Simulation summary

Task: estimate the r2SCAN-D4/SMD//B3LYP-D4 with no outer waters and a literature proton hydration energy result for the aqueous equilibrium [Hf(OH)4(H2O)2] + H2NSO3⁻ + H⁺ ⇌ [Hf(H2NSO3)(OH)3(H2O)2] + H2O (ligand, in any protonation state: sulfamate) (remark: not checked against measurements, and ωB97M-V/SMD's mean absolute error on binding constants is 8.1 log units).
Answer: log10 of the equilibrium constant at 25 °C 6.6